DFT results

ScIr₂/3C-SiC(100) metal-semiconductor junction
functional: DFT-r2SCAN
interface energy per unit area: 1.13 J/m²

Ba₃MgNb₂O₉(0001) grown on MoSe₂(0001)
functional: r2SCAN+rVV10
ideal work of separation: 0.47 J/m²
minimum distance across the interface d_min: 3.01 angstrom
interface dipole (ID): -0.38 eV

Cu₂ZnSiTe₄(001) grown on InAs(100)
functional: r2SCAN+rVV10
ideal work of separation: 1.13 J/m²
minimum distance across the interface d_min: 2.36 angstrom
interface dipole (ID): -0.48 eV

amorphous Al0.6In0.4O1.29N0.14 on 4H-SiC
functional: r2SCAN with hybrid band edges
remark: a learned potential made the glass; this method failed a lab check: barrier for electrons
conduction band offset of Al₀.₆In₀.₄O₁.₂₉N₀.₁₄ with respect to 4H-SiC: -1.008 eV

H as an interstitial at the interface of CoSi2(001) on Si0.5Ge0.5(001), 1.62×10¹⁴ per cm²
functional: DFT-r2SCAN
remark: a nearly equal site gives another shift; the contact is strongly strained; an idealized interface; this method failed its lab check
interfacial segregation energy relative to bulk Si₀.₅Ge₀.₅: -1.12 eV
interfacial segregation energy relative to bulk CoSi₂: 0.04 eV
site-energy difference ΔE (CoSi₂ interior − Si₀.₅Ge₀.₅ interior): -1.16 eV

Rh(111) bonded to Al₂O₃(100) (β-gallia structure)
functional: r2SCAN+rVV10
vertical distance across the interface: 2.43 angstrom

Ni₃B(001) grown on Ba₃P₁₄(010)
functional: r2SCAN+rVV10
minimum distance across the interface d_min: 2.05 angstrom
interface dipole (ID): 0.07 eV

HgCdTe₂(001) [zincblende (100)] grown on Ge(100)
functional: r2SCAN+rVV10
ideal work of separation: 0.78 J/m²
minimum distance across the interface d_min: 2.53 angstrom
interface dipole (ID): -0.20 eV

HfGeTe₄(010) grown on Ba₃As₂O₈(011̄2)
functional: r2SCAN+rVV10
ideal work of separation: 0.30 J/m²
minimum distance across the interface d_min: 2.32 angstrom
interface dipole (ID): 0.57 eV

NdZn(110) grown on SrAs(101̄0)
functional: r2SCAN+rVV10
minimum distance across the interface d_min: 2.55 angstrom
interface dipole (ID): 0.62 eV

P-4m2 InGaAs2(001) [zincblende (100)] on I41/amd Mg2NF(001)
functional: r2SCAN+rVV10 with HSE06 band edges
valence band offset of InGaAs₂ with respect to Mg₂NF: 1.73 eV
conduction band offset of InGaAs₂ with respect to Mg₂NF: -1.38 eV

HfPt₃/AlAs(001) metal-semiconductor junction
functional: DFT-r2SCAN
interface energy per unit area: 0.90 J/m²

a-Y₀.₉La₀.₁O₁.₅ deposited on Si
functional: r2SCAN with hybrid band edges, after melting in r2SCAN
remark: this method failed its lab check
conduction band offset of Y₀.₉La₀.₁O₁.₅ with respect to Si: 1.604 eV
valence band offset of Si with respect to Y₀.₉La₀.₁O₁.₅: 2.84 eV

crystalline HfNbN₂ in contact with a-Al₂O₃
functional: DFT-r2SCAN
remark: a learned potential made the glass
metal work function after separation from the dielectric: 4.565 eV
unrelaxed W_sep: 0.899 J/m²

trigonal La₂O₃(0001) grown on WSi₂(110)
functional: r2SCAN+rVV10
remark: an idealized interface; this method failed its lab check
inverse interface capacitance with both electronic and lattice screening: 0.0 m²/F
additional equivalent oxide thickness (EOT) including ionic relaxation: 0.0 angstrom

Bi(0001) on TaSi2(0001) (C40 structure)
functional: r2SCAN+rVV10
ideal work of separation: 1.21 J/m²
W_adh (upper limit 2 × metal surface energy): 0.62 J/m²
contact angle: 0 deg
vertical distance across the interface: 2.67 angstrom